According to r2SCAN+rVV10, the reaction SiMe3(NMe2) → SiMe3* + NMe2* (opening one of the surface's Si-O bonds; SiMe3(NMe2) = (dimethylamino)trimethylsilane) on dried a-SiO2 substrate with strained Si exposed at the surface and free OH at 1.4 groups/nm² (1.45 nm² supercell) (remark: one patch of a glass that a learned potential made; the slab has a lower form) has a length of the new Si-O bond in the product of 1.65 Å and a length of the new N-Si bond in the product of 1.69 Å.